Computed values

alpha-Al2O3 (R-3c, rhombohedral), Ca–Ge defect pair (Ca_Al–Ge_Al), charge +2, spin 1, about C1 symmetry, nucleus: Al with 6 O at 1.80 to 2.19 Å, 2.19 Å from the atom with the most spin; DFT-HSE06 (remark: the isotropic part lacks core polarization); ²⁷Al isotropic hyperfine coupling constant: -11.4 MHz; axial part b of the aluminum-27 hyperfine interaction (A∥ = A_iso + 2b): 0.26 MHz
wurtzite AlN (P63mc), Hf on Al's site next to Ti on Al's site, charge 0, spin 1, about C1 symmetry, nucleus: Al with 4 N at 1.87 to 1.90 Å, 5.32 Å from the atom with the most spin; PBEsol on HSE06 geometries (remark: the isotropic part lacks core polarization); ²⁷Al isotropic hyperfine coupling constant: 13.5 MHz; axial part b of the aluminum-27 hyperfine interaction (A∥ = A_iso + 2b): 0.70 MHz